First-principles data

formula & symmetry & case & theory & remark & result & observed \\
\hline
PaAs & Fm-3m & - & r²SCAN+rVV10 & - & enthalpy of formation -1.2 eV per atom & - \\
platinous sulfide (PtS) & P4$_{2}$/m, no. 84 & - & r²SCAN+rVV10 & - & K$_{0}$ 166 GPa & - \\
Ba$_{5}$Si$_{2}$N$_{6}$ & P2$_{1}$2$_{1}$2$_{1}$, no. 19 & - & DFT-HSE06 & - & computed minimum direct energy gap 2.51 eV; computed band gap with SOC 2.47 eV & - \\
zinc aluminum telluride Zn$_{3}$Al$_{2}$Te$_{6}$ & R3, no. 146 & - & r²SCAN+rVV10 & - & enthalpy of formation -0.5 eV per atom & - \\
ilmenite-type NaNbO3 & R-3 & - & r²SCAN+rVV10 & - & density 4.32 g/cm³; decomposition energy (negative if stable) 9 meV atom⁻¹; atomisation energy per atom 6.06 eV per atom & NaNbO3 (orthorhombic, Pbcm): density 4.55 g/cm³ \\
intermetallic SrPd$_{3}$Bi$_{2}$ & C2/m, no. 12 & - & DFT-r2SCAN & - & shear modulus G 19 GPa; E 51 GPa & - \\
intermetallic LiNi$_{4}$Cu$_{7}$ & P-1, no. 2 & (-121) face, spin-unpolarized & RPBE & - & vacuum work function 4.5 eV & - \\
lutetium bismuth oxide LuBi$_{3}$O$_{6}$ & R-3, no. 148 & - & r²SCANh & - & net magnetization 0.0 μ_B/atom & - \\
Sc2Rh5Sn & Pbam & - & DFT-r2SCAN & - & mean atomic volume 16 Å3/atom & - \\
iron tantalum telluride FeTaTe$_{3}$ & P2$_{1}$/m, no. 11 & (100) face & r²SCAN+rVV10 & - & ionisation energy 4.7 eV & - \\
Ga$_{3}$AsSe$_{3}$ & Cm, no. 8 & - & r²SCAN+rVV10 & - & mean atomic volume 24 Å3/atom & - \\
indium tellurate (In$_{2}$TeO$_{6}$) & P321, no. 150 & - & DFT-r2SCAN & - & density 6.76 g/cm³; decomposition energy (negative if stable) -96 meV atom⁻¹; atomisation energy per atom 4.26 eV per atom & - \\
lutetium bismuth oxide LuBiO$_{2}$ & R-3m, no. 166 & - & DFT-r2SCAN & - & enthalpy of formation -2.6 eV per atom & - \\
Nd$_{2}$BC & C2/m, no. 12 & - & r²SCAN+D4 & 4f moments left out & net magnetization 0.0 μ_B/atom & - \\
ScAsSe & Pnma, no. 62 & - & DFT-r2SCAN & - & r2SCAN high-frequency relative permittivity 18.96 & - \\
copper zinc germanide Cu$_{6}$Zn$_{5}$Ge & P2/m, no. 10 & - & r²SCAN+rVV10 & - & enthalpy of formation -0.1 eV per atom & - \\